DFT results

MACE-MPA-0 (machine-learned potential) gives LuMn$_2$Sn$_2$ (I4/mmm) (-1.5% biaxial strain in the (100) plane) (remark: not the ground state) a mean atomic volume of 20.1 Å³ per atom.